First-principles data

Within r²SCAN+rVV10, the reaction N(surface) + O2(g) → 2 O(surface) + 1/2 N2(g) on initially bare TiN(100), after replacing 2.8 N per nm² by 2 O each (0.71 nm² cell) (remark: not checked against measurements; a rebuilt layer, which a real surface needn't reach) is found to have a mean reaction energy (from zero up to this coverage) of -5.57 eV.
the bond-cleaving attack of water, assisted by F⁻, on the Si–N bond of the Si3N4 cluster model Si(NH2)3-NHSiH3 in the aqueous phase (explicit solvation by 3 further H2O, 1 mol dm⁻³ etchant, by an associative mechanism) was studied in ωB97M-V/SMD//B3LYP-D4 (remark: this method missed its lab check; the change with temperature is unreliable; ωB97M-V's Si-N barriers are far below those from measured etch rates), where its Gibbs energy barrier at 80 °C (largest rise from the reactants or any minimum reached first) equals 101.2 kJ/mol and its log10 of the Eyring rate per bond in s⁻¹ (80 °C, 1 mol/L of etchant) equals -2.1.
the aqueous conversion of [MoOF4(H2O)]⁻ (distorted octahedral, doublet) to [MoOF4]⁻ (square pyramidal, doublet) (liquid water as the balancing species) was studied in ωB97M-V/SMD//B3LYP-D4 with no outer waters (remark: not checked against measurements), where its standard Gibbs energy change at 25 °C equals 5.0 kJ/mol.
A surface W atom (bonded to H and 10 W, and to C of the adsorbate; level with the adsorbate-free surface's top heavy atom; one of 3 alike) beside reacted Pt(MeCp)Me3 (split into C8H13Pt (on W) and CH3 (on W)) on bare W(110) (coverage 0.88 per nm²) was studied in RPBE ΔSCF on r²SCAN+rVV10 geometries (remark: its lab check passed, but had no case like this; other products may be lower), where its core-level W 4f7/2 binding energy (from the Fermi level, calibrated to one measured line) equals 31.21 eV and its core-level W 4f7/2 binding-energy shift (relative to the substrate's own line) equals -0.18 eV.
Within DFT-r2SCAN, ordered Sc-for-Al substitution (1 per 8 Al sites) in aluminum nitride (AlN) (space group P63mc, No. 186) (wurtzite phase, neutral Al7ScN8 cell with P3m1 symmetry, under uniaxial tensile stress in the [0001] direction) is found to have a distance between the Al-N neighbours that the load stretches most (at 0% tensile strain) of 1.920 Å, a distance between the Al-N neighbours that the load stretches most (at 1% tensile strain) of 1.930 Å, a distance between the Al-N neighbours that the load stretches most (at 2.5% tensile strain) of 1.947 Å, a distance between the Al-N neighbours that the load stretches most (at 5% tensile strain) of 1.982 Å, a distance between the Al-N neighbours that the load stretches most (at 7.5% tensile strain) of 2.026 Å and a distance between the Al-N neighbours that the load stretches most (at 10% tensile strain) of 2.083 Å.
An In atom (bonded to 5 O at 2.10 to 2.23 Å) in amorphous InGaZnO4 of low density (5.24 g/cm³) (defect-free, quenched sample 4) was studied in r²SCAN with semicore states (remark: such values missed their lab check, which had only other elements; a learned potential made the glass), where its quadrupole coupling C_Q of ¹¹⁵In equals 341 MHz.
A C atom (bonded to 3 C and Ru; C-C 1.42 to 1.50 Å, C-Ru 2.23 Å) of gaseous (2,4-dimethylpentadienyl)(ethylcyclopentadienyl)ruthenium (Ru(EtCp)(dmpd)) (isolated-molecule calculation) was studied in PBEsol ΔSCF on r²SCAN+rVV10 geometries (remark: its lab check passed, but lacked some of these elements), where its core-level C 1s binding energy (from the vacuum level, calibrated to one measured line) equals 290.29 eV and its core-level C 1s binding-energy shift (relative to C bonded to 4 H in gaseous CH4) equals -0.55 eV.
Within r²SCAN on r²SCAN+rVV10 geometries, a C atom (bonded to 2 H, C and S) of intact adsorbed HexSH on dried amorphous SiO2 substrate with exposed, strained silicon sites and 1.4 × 10¹⁴ free OH groups per cm² (adsorbed at a surface density of 0.69 × 10¹⁴ per cm²) (remark: one small patch, and a learned potential made the glass; the surface is metastable, as it has a lower form) is found to have a Bader charge of C (ground state) of -0.11 e, a Bader charge of C (with the core hole, counting its charge) of -1.07 e and an adsorbate's gain of Bader electrons with the core hole (which overstates the charge transfer) of 0.12.
Cu_2/ML-MoTe2 (ML = monolayer) (lowest total energy among the structures sampled, no cluster-surface reaction) was studied in HSE06+D3(BJ)//r²SCAN+rVV10 (remark: the same calculation in r2SCAN+rVV10 missed its lab check), where its binding energy per atom against isolated adatoms (positive if bound) equals 0.16 eV, its energy to detach one atom as an isolated adatom equals 0.32 eV and its binding energy per atom against free atoms (positive if bound) equals 1.78 eV.
SiCl2OH* → SiCl2* + OH* on Si-terminated tetragonal MoSi2(112) was studied in harmonic transition-state theory on rev-vdW-DF2 (remark: this method missed its lab check on barriers), where its log10 of the forward rate constant in s⁻¹ (200 °C) equals 12.2, its log10 of the forward rate constant in s⁻¹ (300 °C) equals 12.3, its log10 of the forward rate constant in s⁻¹ (400 °C) equals 12.4 and its log10 of the backward rate constant in s⁻¹ (300 °C, per site at unit coverages) equals 10.6.
HiPr-amd adsorbed on Al/Co-terminated CoAl(110) (HiPr-amd: N,N'-diisopropylacetamidine) was studied in detailed balance with unit sticking on r²SCAN+rVV10//rev-vdW-DF2 (remark: the same calculation in rev-vdW-DF2 missed its lab check on binding energies; the program warned about an electronic state; the slab's lower magnetic state isn't used), where its log10 of the desorption rate constant in s⁻¹ (200 °C) equals 0.3, its log10 of the desorption rate constant in s⁻¹ (300 °C) equals 3.8 and its log10 of the desorption rate constant in s⁻¹ (400 °C) equals 6.3.
Within r²SCAN-D4/SMD//B3LYP-D4, the cleavage of the Ge–O bond by H2O2 (O–O bond retained) in water for the GeCl2(OH)-OGeH3 cluster model of GeO2 (explicit solvation by 3 further H2O, 1 mol dm⁻³ etchant, by an associative mechanism) (remark: this method missed its lab check) is found to have a Gibbs energy of the reactant complex relative to the separated reactants (25 °C) of 15.0 kJ/mol, a Gibbs energy of the first intermediate relative to the separated reactants (adduct, 25 °C) of 24.2 kJ/mol, a Gibbs energy of the second intermediate relative to the separated reactants (adduct, 25 °C) of 26.7 kJ/mol, a Gibbs energy of the third transition state relative to the separated reactants (Ge-O breaks, 25 °C) of 48.7 kJ/mol and a Gibbs energy of the product complex relative to the separated reactants (25 °C) of 24.1 kJ/mol.
the second transition state in the aqueous oxidation of the Si-H bond of Si(SiH3)F2-H (a cluster model of silicon) by peracetic acid (3 further explicit waters, etchant at 1 mol/L, multistep oxidation; at this point: H-O forms, Si-H breaks, O-O breaks and H transfer) was studied in B3LYP-D4/C-PCM, where its Si-H distance (bond to the leaving group) equals 1.576 Å and its magnitude of the imaginary frequency equals 544 cm-1.
Within ωB97M-V//ωB97X-D3(BJ), the gas-phase dissociation PtMe(cod)⁺ → Pt(cod)⁺ + CH3 (cod: 1,5-cyclooctadiene) (remark: not checked against measurements) is found to have a dissociation energy at 0 K of 2.68 eV.
The band of the Ta-O stretch of OH bonded to Ta (the higher in wavenumber of 2 such; 3 modes per cell) on a-Ta2O5 with 4.7 surface OH sites per nm² (in-plane cell area of 1.3 nm²) was studied in rev-vdW-DF2 (remark: one small patch, and a learned potential made the glass), where its mean length of the stretching bonds equals 1.911 Å.
Within r²SCAN-D4//ωB97X-D3(BJ), the gas-phase dissociative electron attachment e⁻ + GeMe3(dmae) → GeMe3⁻ + dmae (dmae: 2-dimethylaminoethoxo) (remark: not checked against measurements) is found to have a thermochemical threshold energy at 0 K of 2.42 eV.
Within HSE06 on r²SCAN geometries, Si-site-doped SiGe (F-43m) with 7.3×10²⁰ Bi atoms per cm³ (3.12% of that sublattice) (ordered-alloy model without spin-orbit coupling, periodic arrangement of neutral dopant atoms, undoped bulk r2SCAN cell dimensions) (remark: this method missed its lab check; the mass is rough, as the band is strongly mixed) is found to have an optical effective mass of the electrons of 0.380 m_e and a unscreened plasma energy of 1.63 eV.
Within r²SCAN+rVV10, the band of the symmetric N-H stretch of NH2 bonded to Hf and Si (one mode per cell) at the reacting site after the step N-H* + HfCl4 → N-HfCl3* + HCl on silicon (100)-(2×1) surface with one NH2 group and one hydrogen atom per dimer and the groups lined up on one side of the row (in-plane cell area of 1.2 nm²) (remark: not checked against measurements; this method's intensities are noisy on Si and Ge, and weak ones by twofold or more; the product may have lower forms) is found to have an infrared intensity (per cell, field normal to the surface) of 4.9 km/mol.
P on Sb's site in zinc-blende GaSb (space group F-43m) (neutral, 1e20 defects/cm³) was studied in HSE06 (partly with r²SCAN force constants) + T-matrix and Boltzmann transport (remark: the same calculation in r2SCAN missed its lab check), where its lattice thermal conductivity at 300 K (with only the defect's mass change) equals 31.5 W/(m K) and its lattice thermal conductivity at 300 K (with only the defect's force-constant change) equals 36.2 W/(m K).
A Zn atom (bonded to 4 O at 1.91 to 2.14 Å) in amorphous In-Ga-Zn oxide (In:Ga:Zn = 1:1:2) (defect-free, quenched sample 2) was studied in LAK on r²SCAN geometries (remark: such values missed their lab check; a learned potential made the glass), where its quadrupole coupling C_Q of ⁶⁷Zn equals -19.5 MHz.
Within transition-state theory on ωB97M-V//r²SCAN+rVV10, the reaction O-H* + Ru(tmm)(CO)3 → O-Ru(CO)3(tmm·H)* (Ru(tmm)(CO)3 = tricarbonyl(trimethylenemethane)ruthenium) at a full inhibitor layer of ethanol (bound by EtOH + OH* → C2H5O* + H2O; 5.4 per nm²) on amorphous Al2O3 with 7.2 OH per nm² (1.11 nm² cell, gas at 10 Pa) (remark: not checked against measurements; from a constrained structure, not a true saddle; one patch of a glass that a learned potential made; the final products' energy is unknown; the slab has a lower form; with estimated vibrations) is found to have a log10 of the net rate per site in s⁻¹, ignoring competing reactions (150 °C) of -50.2, a log10 of the net rate per site in s⁻¹, ignoring competing reactions (250 °C) of -40.9 and a log10 of the net rate per site in s⁻¹, ignoring competing reactions (350 °C) of -34.6.
the gas-phase silylation TiI4 + Si2H6 → Ti(SiH3)I3 + SiH3I was studied in ωB97M-V//ωB97X-D3(BJ) (remark: not checked against measurements), where its reaction enthalpy at 298 K equals 56.6 kJ/mol, its Gibbs energy of reaction at 100 °C and 1 bar equals 48.9 kJ/mol, its Gibbs energy of reaction at 200 °C and 1 bar equals 46.7 kJ/mol, its Gibbs energy of reaction at 300 °C and 1 bar equals 44.6 kJ/mol and its Gibbs energy of reaction at 400 °C and 1 bar equals 42.4 kJ/mol.
Co(0001) (FM state) with Sb on one Co site 4.0 Å deep was studied in r²SCAN+rVV10 on rescaled rev-vdW-DF2 geometries (remark: the same calculation in rev-vdW-DF2 missed its lab check on pure metals), where its substitution energy (Sb taken from gaseous SbH3 minus 3/2 H2, Co returned to ferromagnetic solid Co) equals -0.41 eV.
Within DFT-HSE06, a complex of a N-site vacancy and an interstitial H atom in hexagonal boron nitride (at the measured lattice, charge +1, spin 1/2, about Cs symmetry, nucleus: B with 1 H at 1.22 Å and 2 N at 1.42 Å, 2.77 Å from the atom with the most spin) (remark: this charge is never the stable one) is found to have a quadrupole coupling eQVzz/h of ¹¹B of 4.10 MHz, a field-gradient asymmetry η of 0.26, a net spin on the atom (in its Voronoi cell) of 0.058 electrons, a net s spin on the atom (in its PAW sphere) of 0.018 electrons and a net p spin on the atom (in its PAW sphere) of 0.053 electrons.